formula & space group & functional & remark & formation enthalpy [eV/atom] \\
\hline
rhombohedral ScInN$_{2}$ & R3m, rhombohedral & PET-OMat-S (machine-learned potential) & - & -0.8 \\
CGeSi14 & P-42m & PET-MAD-S 1.6 (machine-learned potential) & - & 0.1 \\
orthorhombic ZrHfSi$_{2}$Se$_{8}$ & C222, orthorhombic & DFT (PBE) & doubtful: it includes the strain energy of another functional's geometry & -0.6 \\
NbFeCaSrO6 & #216 & r2SCAN meta-GGA & doubtful: it includes the strain energy of another functional's geometry & -2.7 \\